Computed values

palladium monotelluride (Fm-3m), under biaxial strain of +0.5% in the (001) plane by r2SCAN+rVV10 -> DOS within ~0.2 eV of EF 0.573 states/eV per atom, mean carrier speed at the Fermi energy 9.994 10⁵ m/s, E_strained − E_unstrained 0.766 meV/atom, average in-plane stress (tensile positive) 1.192 GPa
Hf3InP (hafnium indium phosphide) (Cmcm), +2.4% axial strain in the [010] direction by hybrid DFT (HSE06) -> DOS within ~0.2 eV of EF 0.538 states/eV per atom
tantalum disulfide (R-3m) by SCAN+rVV10 -> DOS within ~0.2 eV of EF 0.504 states/eV per atom
Sc-Fe-Al-Sn compound Sc2FeAl4Sn2 (I4/mmm) by TM -> DOS within ~0.2 eV of EF 0.340 states/eV per atom